Calculated properties

Task: estimate the DFT (PBEsol) result for wolfram.
Answer: density of states within about 0.2 eV of the Fermi level 0.450 states/eV per atom, mean Fermi velocity 8.220 10⁵ m/s, shear modulus (Hill average) 157.2 GPa, Young's modulus (Hill average) 406.6 GPa, elastic constant C11 547.5 GPa and elastic constant C12 216.8 GPa
Experimentally, W (Im-3m) has a shear modulus of 160.6 GPa (293 K), a Young's modulus of 415 GPa (293 K), a C11 of 501 GPa (bcc, single crystal, 298 K) and a C12 of 203 GPa (cubic, single crystal, 298 K).

Q: What does DFT (PBE) give for a sheet of ZnIn2O4?
A: The density of states within about 0.2 eV of the Fermi level is 0.182 states/eV per atom.

Task: estimate the DFT (PBEsol) result for B11 AgTi (P4/nmm) (biaxial ε∥ = +0.8%, (110) plane).
Answer: density of states within about 0.2 eV of the Fermi level 0.484 states/eV per atom, mean Fermi velocity 3.611 10⁵ m/s, energy relative to the unstrained cell 0.758 meV/atom and mean in-plane stress, positive in tension 0.893 GPa

Q: What does DFT (PBE) give for Sn2GeSi (Pmm2) (-1% uniaxial strain along [001]) (remark: doubtful)?
A: The density of states within about 0.2 eV of the Fermi level is 0.075 states/eV per atom.

Task: estimate the DFT (PBEsol) result for trigonal GaBAs2 (P3m1) (remark: doubtful).
Answer: density of states within about 0.2 eV of the Fermi level 0.049 states/eV per atom

Task: estimate the r2SCAN meta-GGA result for trigonal MoTiCN (P3m1) (in the unit cell of ZrMoCN).
Answer: density of states within about 0.2 eV of the Fermi level 0.852 states/eV per atom and mean Fermi velocity 2.606 10⁵ m/s

Q: What does DFT (PBEsol) give for tetragonal SnZnNiCo (P4mm) (biaxial ε∥ = -1.2%, (001) plane)?
A: The density of states within about 0.2 eV of the Fermi level is 0.555 states/eV per atom, the spin polarisation near the Fermi level is 0.09 % and the largest spin moment on one atom is 0.675 μB.

Q: What does DFT (PBEsol) give for beta-tin Si (I41/amd) (-1.2% uniaxial strain along [110])?
A: The density of states within about 0.2 eV of the Fermi level is 0.350 states/eV per atom, the mean Fermi velocity is 12.60 10⁵ m/s, the energy relative to the unstrained cell is 1.304 meV/atom and the uniaxial stress, positive in tension is -2.611 GPa.

Q: What does DFT (PBE) give for Na4CdTl3 (P-4m2) (-1% biaxial strain in the (100) plane)?
A: The density of states within about 0.2 eV of the Fermi level is 0.278 states/eV per atom, the energy relative to the unstrained cell is 0.744 meV/atom and the mean in-plane stress, positive in tension is -0.435 GPa.

Task: estimate the rSCAN result for monoclinic TiHfGe2Si2 (C2).
Answer: density of states within about 0.2 eV of the Fermi level 0.328 states/eV per atom

Task: estimate the DFT-LDA result for monoclinic TaBiSe4 (P2/m).
Answer: density of states within about 0.2 eV of the Fermi level 0.168 states/eV per atom

Task: estimate the DFT-LDA result for hexagonal NiSe (P63/mmc) (-1% biaxial strain in the (11-20) plane).
Answer: density of states within about 0.2 eV of the Fermi level 0.605 states/eV per atom, energy relative to the unstrained cell 1.740 meV/atom and mean in-plane stress, positive in tension -1.796 GPa

Task: estimate the DFT-LDA result for ZrTaTe4 (P-3m1) (+1.5% uniaxial strain along [11-20], other dimensions held).
Answer: density of states within about 0.2 eV of the Fermi level 0.550 states/eV per atom, energy relative to the unstrained cell 1.675 meV/atom and uniaxial stress, positive in tension 1.503 GPa

Task: estimate the DFT (PBEsol) result for rhombohedral GeBiSbTe4 (R3m) (biaxial ε∥ = +1%, (0001) plane) (remark: doubtful).
Answer: density of states within about 0.2 eV of the Fermi level 0.222 states/eV per atom

Q: What does DFT-LDA give for cubic Laves phase Pd2Ca?
A: The density of states within about 0.2 eV of the Fermi level is 0.575 states/eV per atom.

Q: What does DFT (PBE) give for tetragonal MgBaPCl (P4/nmm)?
A: The density of states within about 0.2 eV of the Fermi level is 0.117 states/eV per atom.

Task: estimate the PBE+rVV10L result for trigonal TiOTe (P3m1).
Answer: density of states within about 0.2 eV of the Fermi level 0.654 states/eV per atom and mean Fermi velocity 1.885 10⁵ m/s

Q: What does DFT-LDA give for 1T-PtSe2 (P-3m1) (-1.5% biaxial strain in the (0001) plane)?
A: The density of states within about 0.2 eV of the Fermi level is 0.259 states/eV per atom.

Task: estimate the WC result for orthorhombic AuCoVY (Amm2).
Answer: density of states within about 0.2 eV of the Fermi level 0.710 states/eV per atom and mean Fermi velocity 2.306 10⁵ m/s

Task: estimate the DFT (PBEsol) result for trigonal GeTaCSn (P3m1).
Answer: density of states within about 0.2 eV of the Fermi level 0.647 states/eV per atom

Task: estimate the DFT-LDA result for L12 MnPt3.
Answer: density of states within about 0.2 eV of the Fermi level 0.891 states/eV per atom, spin polarisation near the Fermi level 37.77 % and largest spin moment on one atom 3.423 μB
Experimentally, it has an ordered moment of 3.6 μB (Cu3Au type, for Mn, 77 K, atomically ordered).

Task: estimate the DFT (PBE) result for hexagonal RuNb2C (P63/mmc).
Answer: density of states within about 0.2 eV of the Fermi level 0.649 states/eV per atom

Q: What does DFT-LDA give for cubic sodium thallide (Fd-3m)?
A: The density of states within about 0.2 eV of the Fermi level is 0.287 states/eV per atom and the mean Fermi velocity is 7.404 10⁵ m/s.

Task: estimate the DFT (PBE) result for AgIn (P3m1) (+0.8% uniaxial strain along [0001]) (remark: doubtful).
Answer: density of states within about 0.2 eV of the Fermi level 0.328 states/eV per atom

Task: estimate the r2SCAN meta-GGA result for cubic NbTiBa2O6 (Fm-3m).
Answer: density of states within about 0.2 eV of the Fermi level 0.232 states/eV per atom

Q: What does DFT (PBEsol) give for ZrNbCN (R3m)?
A: The density of states within about 0.2 eV of the Fermi level is 0.328 states/eV per atom and the mean Fermi velocity is 6.774 10⁵ m/s.

Task: estimate the MS2 result for tetragonal SiTi (I-4m2) (in the unit cell of SiGa).
Answer: density of states within about 0.2 eV of the Fermi level 0.355 states/eV per atom and mean Fermi velocity 4.214 10⁵ m/s

Q: What does vdW-DF-cx give for tetragonal GaAuFe2 (P4/mmm)?
A: The density of states within about 0.2 eV of the Fermi level is 0.751 states/eV per atom, the mean Fermi velocity is 2.835 10⁵ m/s, the spin polarisation near the Fermi level is -53.12 % and the largest spin moment on one atom is 2.398 μB.

Task: estimate the DFT (PBEsol) result for tetragonal CoMnTaSc (P4mm) (remark: doubtful).
Answer: density of states within about 0.2 eV of the Fermi level 0.510 states/eV per atom

Q: What does revPBE give for Cu3Au-type Cu3Pt (pressure: 5 GPa) (remark: doubtful)?
A: The density of states within about 0.2 eV of the Fermi level is 0.419 states/eV per atom and the mean Fermi velocity is 5.611 10⁵ m/s.

Q: What does r2SCAN meta-GGA give for InAuNiSn (P3m1)?
A: The density of states within about 0.2 eV of the Fermi level is 0.483 states/eV per atom and the mean Fermi velocity is 7.925 10⁵ m/s.

Task: estimate the DFT (PBEsol) result for hexagonal CGSe (P63/mmc) (ε_biax = +3% in the (0001) plane, all other strains zero) (remark: doubtful).
Answer: density of states within about 0.2 eV of the Fermi level 0.041 states/eV per atom